formula; space group; case; functional; remark; result; observed
UPd₂Al₃; P6/mmm; -; r2SCAN; not the ground state; "density of electronic states g(E) within roughly 0.4 eV on either side of the Fermi level 0.605 states/eV per atom; near-E_F spin polarization 37.61 %; largest local spin magnetic moment μ_spin 2.421 μ_B"; ordered moment 0.85 μB (hexagonal, for U)
BaCu₄As₂; R3̄m; neutral arsenic vacancy defect, 28-atom simulation cell, with respect to the elemental phases; r2SCAN; doubtful: it includes the strain energy of another functional's geometry; E_f 1.9 eV; -